Task: estimate the r2SCAN+rVV10 result for the reaction Mg-O-H* + InMe3 → Mg-O-InMe2* + CH4 (next cycle's ligand exchange; following O-H* + MgCp2 → O-Mg(C5H5)* + CpH and then O-Mg(C5H5)* + H2O → O-Mg(OH)* + CpH; the grafted Mg is bonded to two O and one OH of the surface) on hydroxylated α-cristobalite SiO2(101) (single silanols, 4.9 OH/nm²) (A_cell = 1.63 nm²) (remark: the reference surface relaxed to a lower form; the starting fragment isn't quite the equation's).
Answer: H-C distance at the transition state (a bond that the reaction forms) 1.41 Å, In-O distance at the transition state (a bond that the reaction forms) 3.12 Å, O-H distance at the transition state (a bond that the reaction breaks) 1.23 Å, In-C distance at the transition state (a bond that the reaction breaks) 2.41 Å and lower bound on the transition state's imaginary frequency 933 cm-1